First-principles data

| Formula | Symmetry | Theory | Remark | Result |
|---|---|---|---|---|
| ordered Sn₀.₅Si₀.₅As | I4̄2d | PET-OMAD-S (machine-learned potential) | without LO-TO splitting | maximum zone-center phonon frequency (no LO-TO splitting) 380 1/cm |
| AgAuSn₈ | C222 | MS-B86bl | - | volume 25.4 Å^3/atom |